Calculated properties

When a Ge atom (in F2Ge; bonded to 2 F, and to 2 O of the surface) of the adsorbed product of the step O-H* + O-GeF3* → (O)2GeF2* + HF (earlier: GeF4 binds at O-H and loses F as HF) on amorphous SiO2 with 4.1 OH per nm² (coverage 0.69 per nm²) is calculated with HSE06 ΔSCF on r2SCAN+rVV10 geometries (remark: not checked against measurements; one small patch, and a learned potential made the glass; the surface is metastable, as it has a lower form; a 3p hole stands in for the 3d one; the product may have lower forms), the Ge 3d5/2 chemical shift referenced to the germanium atom bonded to 4 F in the free GeF4 molecule is -1.65 eV.
We ran PBEsol ΔSCF on r2SCAN+rVV10 geometries on a Ge atom (bonded to 4 Cl, and to 2 O of the surface) of intact adsorbed GeCl4 on amorphous HfO2 bearing 6.7 OH groups per square nanometer (0.84 nm⁻² coverage) (remark: not checked against measurements; one small patch, and a learned potential made the glass; a 3p hole stands in for the 3d one; at best metastable, as a reacted form is lower) and found that its Ge 3d5/2 chemical shift referenced to the germanium atom bonded to 4 Cl in the free GeCl4 molecule is -2.96 eV.
We ran r2SCAN ΔSCF on r2SCAN+rVV10 geometries on a Ge atom (bonded to 4 H) of intact adsorbed GeH4 on bare β-Si3N4(0001) (coverage 0.67 per nm²) (remark: not checked against measurements; the surface is metastable, as it has a lower form; a 3p hole stands in for the 3d one; at best metastable, as a reacted form is lower) and found that its Ge 3d5/2 chemical shift referenced to the germanium atom bonded to 4 H in the free GeH4 molecule is -0.27 eV, its initial-state Ge 3d5/2 chemical shift referenced to Ge bonded to 4 H atoms in the free GeH4 molecule is 1.65 eV and its final-state component ΔE_final of the Ge 3d5/2 shift from Ge bonded to 4 H in GeH4 gas is -1.92 eV.